Computed values

HSE06 ΔSCF on r²SCAN geometries gives the nearest metal to an H on metal at an O vacancy holding two H (charge +2) in amorphous Ga-Zn-O with Ga:Zn = 2:1 (remark: not checked against measurements; a learned potential made the glass; most sites include a lasting rearrangement of the glass) a 1-standard-deviation spread of the Ga 2p XPS chemical shift over the 7 sites at which that atom is gallium of 0.33 eV.

LAK ΔSCF on r²SCAN geometries gives a metal with a share of the trapped electrons at an O vacancy holding one H (charge -1; with two electrons trapped on metals) in amorphous InGaZnO_x (In/Ga/Zn molar ratio 4/2/3) (remark: not checked against measurements; a learned potential made the glass; most sites may ionize in a larger cell; some sites include a lasting rearrangement of the glass; most sites are probably less stable than at charge +1) a 1-standard-deviation spread of the Ga 2p XPS chemical shift over the 5 sites at which that atom is gallium of 0.18 eV and a 1-standard-deviation spread of the In 3d XPS chemical shift over the 27 sites at which that atom is indium of 0.29 eV.

HSE06 ΔSCF on r²SCAN geometries predicts that a metal with a share of the trapped electrons at interstitial H (charge -1; with two electrons trapped on metals) in amorphous InGaZnO_x (In/Ga/Zn molar ratio 2/1/2) (remark: not checked against measurements; a learned potential made the glass; some sites may ionize in a larger cell; most sites include a lasting rearrangement of the glass; most sites are probably less stable than at charge +1) has a 1-standard-deviation spread of the Ga 2p XPS chemical shift over the 4 sites at which that atom is gallium of 0.30 eV.

HSE06 ΔSCF on r²SCAN geometries gives the metal atom (of those within 4 Å) whose 1s level changes most at an O vacancy (charge +2) in amorphous InGaZnO_x (In/Ga/Zn molar ratio 1/2/1) (remark: not checked against measurements; a learned potential made the glass; some sites aren't minima in HSE06; some sites include a lasting rearrangement of the glass) a 1-standard-deviation spread of the Ga 2p XPS chemical shift over the 16 sites at which that atom is gallium of 0.34 eV and a 1-standard-deviation spread of the In 3d XPS chemical shift over the 6 sites at which that atom is indium of 0.52 eV.

HSE06 ΔSCF on r²SCAN geometries gives the nearest metal to an H on metal at an O vacancy holding one H (charge -1; with two electrons trapped on metals) in amorphous InGaZnO_x (In/Ga/Zn molar ratio 3/1/2) (remark: not checked against measurements; a learned potential made the glass; most sites may ionize in a larger cell; most sites are probably less stable than at charge +1) a 1-standard-deviation spread of the Ga 2p XPS chemical shift over the 4 sites at which that atom is gallium of 0.41 eV and a 1-standard-deviation spread of the Zn 2p XPS chemical shift over the 9 sites at which that atom is zinc of 0.29 eV.